## Ni(cyclo[CCHCHCHCH])Cp adsorbed on Si-terminated NiSi2(111)
optB88-vdW//rev-vdW-DF2 results
remark: the same calculation in rev-vdW-DF2 missed its lab check
formation energy relative to Ni(s), CH4(g) and H2(g): 10.81 eV

## a-In–Ga–Zn–O with cation ratio In:Ga:Zn = 1:2:1, O atom (bonded to 1 In and 3 Zn; 3.19 Å from the defect) at an O vacancy holding one H (charge +1; as H on metal; the missing O was bonded to 1 In, 1 Ga and 1 Zn; nearest metals Ga at 1.7 Å, Zn at 1.9 Å, In at 2.9 Å, Zn at 3.5 Å and Ga at 3.5 Å)
r2SCAN meta-GGA results
remark: such values missed their lab check; a learned potential made the glass; includes a lasting rearrangement of the glass
¹⁷O quadrupole coupling C_Q (eQV_zz/h): -1.72 MHz
η (EFG): 0.45

## Cu (Fm-3m), Mn-N pair (Mn on Cu's site and interstitial N), 108-site supercell
r2SCAN meta-GGA results
remark: not checked against measurements; only an order of magnitude, with no vibrational entropy
log10 of the equilibrium association constant K = [XY]/([X][Y]) in dilute solution at 100 °C (pair and free-solute concentrations per host atom): 8.5
log10 of the equilibrium association constant K = [XY]/([X][Y]) in dilute solution at 400 °C (pair and free-solute concentrations per host atom): 5.1

## Ru(0001) surface reaction step Al(CH3)3(s) + RuCl4(s) → Al(CH3)3Cl(s) + RuCl3(s), with (s) denoting an adsorbed surface species
harmonic transition-state theory on optB88-vdW//rev-vdW-DF2 results
remark: the same calculation in rev-vdW-DF2 missed its lab check on barriers; only an estimate, as no saddle converged
log10 of the forward rate coefficient in s⁻¹ per surface site at 200 °C, for unit coverages of the reactants: 10.6
log10 of the forward rate coefficient in s⁻¹ per surface site at 300 °C, for unit coverages of the reactants: 11.0
log10 of the forward rate coefficient in s⁻¹ per surface site at 400 °C, for unit coverages of the reactants: 11.3

## V_O in amorphous In-Ga-Zn-O (In:Ga:Zn = 1:4:1 at. ratio), EF at CBM, ½O2 as reference state, 174-atom structure no. 5
HISS results
remark: a learned potential made the glass; not checked against measurements
defect formation energy at the lowest-energy site, q = +2: 3.53 eV
defect formation energy at the lowest-energy site, q = 0: 2.45 eV

## clean W(110) surface, reaction Hf(OtBu)4 → C16H35HfO4* + H* (by C-H scission; Hf(OtBu)4 = tetrakis(tert-butoxo)hafnium) at a full inhibitor layer of butylphosphonic acid (bound by BuPO3H2 → PC4H10O3* + ½ H2; 5.4 per nm²), less one molecule per cell,, supercell area 1.48 nm², p_gas = 10 Pa
transition-state theory on rev-vdW-DF2//r²SCAN+rVV10 results
remark: not checked against measurements; from a constrained structure, not a true saddle; the reference layer relaxed to a lower form; with estimated vibrations
decadic logarithm of the rate coefficient in s⁻¹ for reaction out of the adsorbed state at 250 °C: -36.7

## anatase TiO2 (I41/amd), Sn on Ti's site, in its lowest form at each charge
r2SCAN meta-GGA results
remark: not checked against measurements
Ω_rel at q = 0: 7.5 Å^3
strain derivative of the formation energy in charge state 0 under tensile biaxial strain in the (001) plane: -51 meV/%
strain derivative of the defect formation energy under uniaxial tension along [100], charge state 0: -21 meV/%

## amorphous Al2O3 film surface with an areal OH density of 7.2/nm², reaction [C4H10O3P]* + Mo(cht)(CO)3 → [C4H10O3P]Mo(cht)(CO)2* + CO (Mo(cht)(CO)3 = tricarbonyl(cycloheptatriene)molybdenum) at a full inhibitor layer of butylphosphonic acid (bound by BuPO3H2 + OH* → PC4H10O3* + H2O; 5.4 per nm²), less one molecule per cell,, supercell area 1.11 nm², p_gas = 10 Pa
transition-state theory on HSE06-D3(BJ)//r²SCAN+rVV10 results
remark: not checked against measurements; an unconfirmed saddle; one patch of a glass that a learned potential made; the reference layer relaxed to a lower form; the slab has a lower form; with estimated vibrations
Ea(from adsorbed state, 250 °C) in the Arrhenius rate law: 2.19 eV
decadic logarithm of the rate coefficient in s⁻¹ for reaction out of the adsorbed state at 250 °C: -9.3
log10(k_rev/s⁻¹) at 250 °C: 11.0
log10 of the reaction probability at 250 °C: -21.2

## β-Si3N4(0001) with 6.0 NH2 and 6.0 NH per nm², Si atom (bonded to 2 H and 2 I, and to N of the surface) of intact adsorbed SiH2I2, coverage 0.67 per nm²
r²SCAN ΔSCF on r²SCAN+rVV10 geometries results
remark: not checked against measurements
ΔBE(Si 2p3/2) vs. Si bonded to 2 H and 2 I in SiH2I2(g): -2.79 eV
initial-state contribution to the Si 2p3/2 core-level shift relative to Si bonded to 2 H and 2 I in gas-phase SiH2I2: -1.70 eV
ΔBE_final(Si 2p3/2) (screening term, vs Si bonded to 2 H and 2 I in gas-phase SiH2I2): -1.09 eV

## BCl3 on clean Ni(111), coverage 1.20 per nm², reacted: split into BCl2 (on Ni) and Cl (on Ni), 1 B-Cl bond opened
vdW-DF2 results
remark: the same calculation in r2SCAN+rVV10 missed its lab check; other products may be lower
reactive adsorption energy relative to the gas-phase molecule (negative = exothermic): -0.92 eV

## gas-phase reaction ZrMe3 → ZrMe2 + Me
PBE0-D3(BJ) results
reactant Zr-C distance to the leaving group: 2.205 angstrom
total Wiberg-Mayer bond order to the leaving ligand: 0.91
relaxed stretching force constant of the bond being broken: 177 N/m
QTAIM charge of the leaving ligand in the reactant: -0.58 e
non-ZPE-corrected dissociation energy to fragments in their unrelaxed geometries: 359 kJ mol⁻¹

## Cu substituting for one Ir atom at a depth of 2.2 Å in Ir(111)
rev-vdW-DF2 results
remark: this method missed its lab check on pure metals
E_f(Cu_Ir) with respect to solid Cu and Ir: 0.37 eV
segregation energy ΔE_seg referenced to a like site 4.4 Å beneath the surface (negative values favour this site): -0.28 eV